Simulation summary

Crystal & Space group & System & Functional & Remark & Result \\
\hline
the aqueous cleavage of the Si-C bond of Si(OH)3-CH2OH (a cluster model of a low-k film, as made or after a plasma) by HF2⁻ & - & 3 further explicit waters, etchant at 1 mol/L, associative path & ωB97M-V/SMD//B3LYP-D4 & this method missed its lab check; the change with temperature is unreliable; B3LYP-D4 and ωB97M-V disagree, so the saddle may be misplaced & ΔG‡ at 80 °C (maximum rise in G from the reactants or any prior minimum) 143.5 kJ mol⁻¹; log10(k_Eyring/s⁻¹) per bond at 80 °C with 1 mol/L etchant -8.4 \\
free-standing HfO2 slab (parent phase: monoclinic P21/c, orientation: (-111), cation layers: 5) & - & with 6 H2O taken up on each face per 44 Å² cell & LDA on r²SCAN+rVV10 geometries & not checked against measurements & energy with respect to the bulk monoclinic (P21/c) phase and isolated H2O at 0 K -450.5 meV per cation \\
CaCu2Ge2 & No. 139 & averaged over orientations, single crystal with fully diffuse surfaces & RPBE + a Boltzmann size-effect model & not checked against measurements; its bulk resistivity comes from a calculation that missed its lab check & ρ_film (5 nm, 295 K) 24.6 μΩ·cm; ρ_film (10 nm, 295 K) 18.5 μΩ·cm; ρ_film (20 nm, 295 K) 15.1 μΩ·cm; ρ_film (50 nm, 295 K) 13.1 μΩ·cm \\
initially bare Si0.5Ge0.5(100), with buckled dimers (p(2×2)), after adsorbing 8.2 Br per nm² & - & reaction 1/2 Br2(g) → Br(surface), 1.23 nm² cell & RPBE//r²SCAN+rVV10 & r2SCAN+rVV10 missed its lab check on metals; a rebuilt layer, which a real surface needn't reach; one random arrangement of the alloy & mean differential reaction energy over the range from zero to this coverage -1.35 eV; avg. reaction energy, initial coverage 6.5 nm⁻², final coverage as stated -0.22 eV \\
gas-phase dissociative electron attachment e⁻ + BH2(OSiMe3) → BH(OSiMe3)⁻ (rearranged) + H & - & - & PBE0-D3(BJ)//ωB97X-D3(BJ) & not checked against measurements & thermodynamic threshold (T = 0 K) 2.87 eV \\
dehydrated a-SiO2 (strained, exposed Si sites, 1.4 free OH nm⁻²) & - & Si atom (in H5Si2; bonded to 2 H and Si, and to O of the surface) of reacted Si2H6 (split into H5Si2 (on O) and H (on Si)), coverage 0.69 per nm² & r²SCAN ΔSCF on r²SCAN+rVV10 geometries & its lab check passed, but had no case like this; one small patch, and a learned potential made the glass; the surface is metastable, as it has a lower form; other products may be lower & Si 2p3/2 core-electron binding energy (CEBE) from the adsorbate-free substrate's vacuum level on a scale anchored to one measured line 106.67 eV; binding energy offset of the silicon 2p3/2 photoemission peak from the substrate's own peak -2.14 eV; Si 2p3/2 initial-state shift vs. the substrate line -1.77 eV; final-state (screening) contribution to the Si 2p3/2 binding energy shift from the substrate line -0.37 eV \\
lone cobalt adatom on a pseudomorphic Rh monolayer film on Ru(0001) & - & - & RPBE & the same calculation in r2SCAN+rVV10 missed its lab check on metal adatoms; the added element's arrangement is assumed & adsorption energy referenced to the isolated gas-phase atom (negative if bound) -3.103 eV \\
layered hexagonal ZnO doped with 33.3 cat% Be, held flat & - & stress-free, one quasi-random Zn32Be16O48 cell & r2SCAN meta-GGA & not checked against measurements & E − Ewz 205.1 meV per formula unit \\
Re on free-standing graphene with a 21.8° tilt GB (5-7 defects) & - & - & r²SCAN+rVV10 & this method missed its lab check; a second code binds it more weakly & Eb at the lowest-energy site, relative to the free atom (positive = bound) 0.70 eV; ETS (through-sheet penetration, free atom = 0) 2.29 eV \\
bare TiN(100) surface & - & reaction Ru(chd)(CO)3 → C9H7O3Ru* + H* (by C-H scission, on the surface's metal atoms; Ru(chd)(CO)3 = tricarbonyl(1,3-cyclohexadiene)ruthenium), 1.16 nm² cell & RPBE//r²SCAN+rVV10 & r2SCAN+rVV10 missed its lab check on barriers; a higher saddle may lie on the way & Ea from the adsorbed state 1.22 eV; transition-state level, with the zero of energy at the separated reactants 1.90 eV \\
SiH3CH3* on Si-terminated C54-TiSi2(111) & - & - & rev-vdW-DF2 & - & ΔE_ZPE,ads 0.02 eV; adsorbate net charge from Bader charge analysis -0.06 e; adsorption-induced work function change at a coverage of one adsorbate per 1.36 nm² -0.37 eV; top harmonic vibrational frequency of the adsorbed species 3024 cm-1 \\
InGaZnO4 (amorphous, quench rate = 3 K/ps) & - & O atom (neighbours Ga at 1.84 Å (which has 4 O), Ga at 1.88 Å (4 O), In at 2.09 Å (6 O)), defect-free, quenched sample 7 & r²SCAN ΔSCF & not checked against measurements; a learned potential made the glass & O 1s BE shift vs. mean O BE of the defect-free film 0.22 eV \\